Simulation summary

Ta4N5 in I4/m, B trapped at a vacancy of N, the lowest of the inequivalent N sites; PBEsol on rescaled r²SCAN geometries (remark: not checked against measurements); log10 of the vacancies per host atom needed to trap half of the B (100 °C) -42.8; log10 of the vacancies per host atom needed to trap half of the B (400 °C) -23.7; log10 of the vacancies per host atom needed to trap half of the B (800 °C) -14.8